{"compound": "Sc3Mg5", "space_group": "Im-3m", "method": "r2SCAN", "average volume per atom [Å^3/atom]": 23.1}
{"compound": "ilmenite-type ZnSiO3", "space_group": "R-3", "method": "r2SCAN", "electronic dielectric constant": 3.54, "frequency of the lowest Γ-point optical mode [cm^-1]": 147, "highest zone-centre phonon wavenumber with the longitudinal-optical (LO) correction [cm^-1]": 918}
{"compound": "RbKS", "space_group": "Pnma", "method": "r2SCAN+rVV10", "theoretical density [g/cc]": 2.74, "signed distance to the hull of all other phases (positive above) [meV per atom]": -22, "cohesion energy [eV per atom]": 2.88}
{"compound": "α-B2O3", "method": "r2SCAN", "static dielectric constant κ": 4.9, "measured": "B2O3 (amorphous): static permittivity = 3.2 (trace sodium oxide impurity)"}